The (001) surface plane of scandium molybdenum oxide Sc2MoO6 (space group P42/mnm) (4.6-Å-thick slab) was studied in SCAN+rVV10 (remark: doubtful: it includes the strain energy of another functional's geometry), where its surface energy per unit area equals 1.86 J/m^2.

Within r²SCAN, the (11-20) surface plane of lutetium bismuth oxide LuBiO2 (space group R-3m) (3.4-Å-thick slab) is found to have a surface energy per unit area of 0.95 J/m^2.

The (100) surface plane of PtPd2Ag6 intermetallic (space group C2/m) (4.2-Å-thick slab) was studied in r²SCAN, where its surface energy per unit area equals 1.33 J/m^2.

Within rev-vdW-DF2, the (100) surface of RuGeSi (space group P4/nmm) (10.2 Å film) (remark: doubtful: it includes the strain energy of another functional's geometry) is found to have a surface energy per unit area of 1.39 J/m^2.

The (101) surface plane of silver tin antimonide Ag4SnSb (space group P4/mmm) (13.6-Å-thick slab) was studied in DFT-LDA (remark: doubtful: it includes the strain energy of another functional's geometry), where its surface energy per unit area equals 0.84 J/m^2.

The (101) surface plane of Ca2LaAu2 intermetallic (space group P4/mbm) (7.6-Å-thick slab) was studied in GGA-PBEsol, where its surface energy per unit area equals 0.90 J/m^2.

The (110) surface of ScCoCuIn (space group F-43m) (4.4 Å film) was studied in N12 (remark: doubtful: it includes the strain energy of another functional's geometry), where its surface energy per unit area equals 1.34 J/m^2.

The (101) surface of HfNb2N (space group P4/nmm) (9.3 Å film) was studied in PET-OMat-S (machine-learned potential), where its surface energy per unit area equals 2.11 J/m^2.

Within DFT-LDA, the (110) surface of ZrNi2Sn (space group Fm-3m) (11.0 Å film) (remark: doubtful: it includes the strain energy of another functional's geometry) is found to have a surface energy per unit area of 1.83 J/m^2.

The (100) surface plane of indium phosphide InP (space group P42/mnm) (14.3-Å-thick slab) was studied in DFT-LDA (remark: doubtful: it includes the strain energy of another functional's geometry), where its surface energy per unit area equals 0.55 J/m^2. Experiment gives InP (F-43m) a surface energy of 0.86 J/m² ((110) face, fracture surface energy).

The (100) surface plane of calcium iridium boride Ca3Ir2B (space group C2/c) (9.0-Å-thick slab) was studied in GGA-PBEsol, where its surface energy per unit area equals 1.17 J/m^2.

1T-PdSe2(11-20) surface (space group P-3m1) (3.8-Å-thick slab) was studied in r²SCAN, where its surface energy per unit area equals 0.43 J/m^2.

Within r²SCAN, the (10-10) surface plane of CoPt2Ni3 intermetallic (space group P-3m1) (6.8-Å-thick slab) is found to have a surface energy per unit area of 1.99 J/m^2.

Within MACE-MPA-0 (machine-learned potential), Ti2V2CN3(11-20) surface (space group R-3m) (7.4-Å-thick slab) is found to have a surface energy per unit area of 2.18 J/m^2.

The (0001) surface plane of VPt3 intermetallic (space group P63/mmc) (8.9-Å-thick slab) was studied in GGA-PBEsol, where its surface energy per unit area equals 1.91 J/m^2.

The (010) surface plane of barium strontium cadmium arsenide BaSrCdAs2 (space group Cmc21) (8.7-Å-thick slab) was studied in CHGNet 0.3.0+D3(BJ) (machine-learned potential), where its surface energy per unit area equals 0.58 J/m^2.